First-principles data

TaW2Mo2N5 (space group P3m1) | PBE | density of states within about 0.4 eV of the Fermi energy 0.481 states/eV per atom
Ta3Al5 (space group Pmmm), neutral Al vacancy (site 3 of 4), 32-atom cell | PBE | density of states within about 0.4 eV of the Fermi energy 0.497 states/eV per atom
TiNb3Mo2C3 (space group P3m1), N(C) center (next to 3 Mo and 3 Nb), N doping level: 16.7% | PBE+D2 | density of states within about 0.4 eV of the Fermi energy 0.549 states/eV per atom
AlB2-type yttrium diboride, La(Y) center, 1/8 substitution | PBE | density of states within about 0.4 eV of the Fermi energy 0.378 states/eV per atom
Ga2AsSb (space group R3m), P(Sb) center (site 2 of 2), 1/8 substitution | LDA | density of states within about 0.4 eV of the Fermi energy 0.052 states/eV per atom
Pt4GeSi3 (space group Pm) | RPBE | density of states within about 0.4 eV of the Fermi energy 0.244 states/eV per atom
Ti3Ta2Si3 (space group Ama2), Sc substituting for Ta (15-fold site), 25% Sc | PBEsol | density of states within about 0.4 eV of the Fermi energy 0.649 states/eV per atom
GaB6As (space group C2), O(i)^0 center, supercell of 32 atoms | PBEsol (remark: doubtful: the average over energy may be far from the value at the Fermi level itself, and can even change the other way) | density of states within about 0.4 eV of the Fermi energy 0.076 states/eV per atom
C15 ScAl2 (space group Fd-3m) | PBE (remark: doubtful) | density of states within about 0.4 eV of the Fermi energy 0.542 states/eV per atom
TiSSe (space group P3m1), Cl substituting for Se (site 3 of 3), 1 in 12 | PBE+D3(BJ) | density of states within about 0.4 eV of the Fermi energy 0.313 states/eV per atom
Zr2CO (space group R-3m) | PBE | density of states within about 0.4 eV of the Fermi energy 0.299 states/eV per atom
InSb (space group Cmcm) | PBE | density of states within about 0.4 eV of the Fermi energy 0.409 states/eV per atom
FeTi2P2Cl2 (space group P1) | r2SCAN (remark: doubtful: a missing or small moment may come from starting with too little spin, or none) | density of states within about 0.4 eV of the Fermi energy 0.690 states/eV per atom
LaPt5 (space group P6/mmm), Cu substituting for Pt (6-fold site), 10% Cu | PW91 | density of states within about 0.4 eV of the Fermi energy 0.667 states/eV per atom
CoPd3 (space group Pm-3m), neutral Co-on-Pd antisite, 32-atom cell | SCAN (remark: doubtful: the cells may be in different spin or electronic states, so their differences needn't come from the stated change) | density of states within about 0.4 eV of the Fermi energy 1.001 states/eV per atom | electron spin polarization in an energy window around EF -57.24 % | total magnetic moment per cell 26.62 μ_B | largest local spin magnetic moment μ_spin 2.305 μ_B
hexagonal GaTe (space group P63/mmc) | PBE+D3(BJ) | density of states within about 0.4 eV of the Fermi energy 0.031 states/eV per atom